Calculated properties

When K2HfI2Br4 [I4/mmm] is calculated with r2SCAN+SOC, the spin-splitting energy ΔE (VB) is 0.00 meV, the spin-splitting coefficient αVB is 0.00 eV Å, the ΔSO (conduction band) is 0.29 eV, the conduction-band spin splitting is 0.00 meV and the spin-splitting coefficient αCB is 0.00 eV Å.